Simulation summary

## RbLuO₂ (P6₃/mmc), (112̄0) surface plane, d_slab = 8.5 Å
DFT-HSE06 results
computed band gap: 2.7 eV

## ordered In₀.₂₅Al₀.₇₅P₀.₅As₀.₅ (Pm), neutral Al monovacancy (site 2 of 3), 32-atom supercell, referenced to the pure elements
WC results
remark: doubtful: it includes the strain energy of another functional's geometry
defect formation enthalpy ΔHf: 3.3 eV

## Mg₃In₂Ga, slab cut parallel to the (010) plane, ~14 Å thick ({110} of the parent tetragonal lattice)
HISS results
work function: 3.9 eV

## TaGe2 (P6222), (0001) surface, 9.0 Å film
DFT-r2SCAN results
average nearest-neighbour interatomic distance: 2.581 Å
geometric slab thickness excluding atomic radii: 7.169 Å
minimum nearest-neighbour distance: 2.550 Å

## Pd₃Ni₇ (P6̄m2)
EAM (force field) results
C44: 42.66 GPa
ν (Hill average): 0.326

## Zr₂N₂Se (P6₃/mmc), substitutional Si impurity at the N site, sublattice concentration 1/16
DFT-PBEsol results
computed largest spacing between adjacent energy levels near the Fermi level: 0.240 eV
computed highest occupied to lowest unoccupied eigenvalue gap: 0.000 eV

## MnPt₂Se₆ (C2/m)
r2SCAN+rVV10 results
maximum atom-resolved spin moment: 3.362 Bohr magnetons

## Rb₃AuI₂ (I4/mmm), neutral Rb monovacancy (next to 1 Au and 5 I), 30 atoms/cell
DFT-r2SCAN results
total spin magnetic moment of the cell: 1 Bohr magnetons
maximum atom-resolved spin moment: 0.313 Bohr magnetons